First-principles data

formula  space group  case  functional  remark  result
InS  Pnnm  +3.6% biaxial strain in the (100) plane, other dimensions held  DFT-PBE  -  nearest-neighbor distance averaged over all atoms 2.569 Å; shortest S–neighbor distance in the first coordination shell 2.569 Å; longest S–neighbour distance in the first coordination sphere 2.598 Å
In3GaN4  P3m1  +1% biaxial strain in the (0001) plane, other dimensions held  DFT-PBEsol  -  nearest-neighbor distance averaged over all atoms 2.085 Å; shortest Ga–neighbor distance in the first coordination shell 1.936 Å; longest Ga–neighbour distance in the first coordination sphere 2.085 Å
Sn3Ge3N8  Pm, No. 6  +3% (001) biaxial strain, out-of-plane dimension fixed  DFT-PBEsol  -  nearest-neighbor distance averaged over all atoms 1.915 Å; shortest Sn–neighbor distance in the first coordination shell 2.009 Å; longest Sn–neighbour distance in the first coordination sphere 2.087 Å
Co3Pt2Pd  P4/mmm, No. 123  uniaxial [110] strain of +1.6%, laterally clamped  DFT-PBEsol  -  nearest-neighbor distance averaged over all atoms 2.615 Å; shortest Co–neighbor distance in the first coordination shell 2.613 Å; longest Co–neighbour distance in the first coordination sphere 2.671 Å
CaZnFe4O8  R3m  -4.5% uniaxial strain along [1-100]  DFT-PBE  doubtful: the cells may differ in a second way, such as a distortion that only some of them made, so their differences needn't come from the stated change  nearest-neighbor distance averaged over all atoms 1.950 Å; shortest Fe–neighbor distance in the first coordination shell 1.901 Å; longest Fe–neighbour distance in the first coordination sphere 2.312 Å; mean transverse strain ε_trans 1.616 %
CaFe2PAs  I4mm  -3% uniaxial strain along [100], other dimensions held  DFT-PBEsol  -  nearest-neighbor distance averaged over all atoms 2.353 Å; shortest P–neighbor distance in the first coordination shell 2.153 Å; longest P–neighbour distance in the first coordination sphere 2.178 Å
MgCl2  R-3m  on the lattice of FeCl2  rev-vdW-DF2  -  nearest-neighbor distance averaged over all atoms 2.461 Å; mean distance between the magnesium site and the 6 closest atoms 2.461 Å
TlInClBr  P4mm, No. 99  uniaxial [001] strain of +2%, laterally clamped  DFT-PBE  -  nearest-neighbor distance averaged over all atoms 3.250 Å; shortest Cl–neighbor distance in the first coordination shell 3.209 Å; longest Cl–neighbour distance in the first coordination sphere 4.093 Å
SnGe  R-3m, No. 166  +3% (0001) biaxial strain, out-of-plane dimension fixed  DFT-r2SCAN  -  nearest-neighbor distance averaged over all atoms 2.677 Å; shortest Sn–neighbor distance in the first coordination shell 2.680 Å; longest Sn–neighbour distance in the first coordination sphere 2.799 Å
La3ScO6  P3m1  on the lattice of La3YO6  DFT-PBEsol  -  nearest-neighbor distance averaged over all atoms 2.309 Å; mean distance between the scandium site and the 4 closest atoms 2.178 Å
Li2GaAlGe2  R3m, No. 160  applied [11-20]–[0001] shear of +3.6%  DFT-PBE  -  nearest-neighbor distance averaged over all atoms 2.597 Å; shortest Al–neighbor distance in the first coordination shell 2.591 Å; longest Al–neighbour distance in the first coordination sphere 2.631 Å
TaNb2VO10  Pm  -  DFT-r2SCAN  doubtful  nearest-neighbor distance averaged over all atoms 1.824 Å
BiScO3 (bismuth scandate)  R3c, No. 161  -1.5% (0001) biaxial strain, out-of-plane dimension fixed  DFT-PBEsol  -  nearest-neighbor distance averaged over all atoms 2.093 Å; longest Bi–neighbour distance in the first coordination sphere 2.416 Å
MnFeCo3Ni3  P-4m2  -3% biaxial strain in the (001) plane, other dimensions held  DFT-r2SCAN  -  nearest-neighbor distance averaged over all atoms 2.405 Å; shortest Co–neighbor distance in the first coordination shell 2.405 Å; longest Co–neighbour distance in the first coordination sphere 2.517 Å
gamma-TaNO  -  uniaxial [010] strain of +2.25%, laterally clamped  DFT-PBEsol  -  nearest-neighbor distance averaged over all atoms 1.963 Å; shortest N–neighbor distance in the first coordination shell 1.924 Å; longest N–neighbour distance in the first coordination sphere 2.198 Å
Ge11Si  Cm  +1% biaxial strain in the (010) plane, other dimensions held  DFT-PBEsol  -  nearest-neighbor distance averaged over all atoms 2.459 Å; shortest Si–neighbor distance in the first coordination shell 2.433 Å; longest Si–neighbour distance in the first coordination sphere 2.439 Å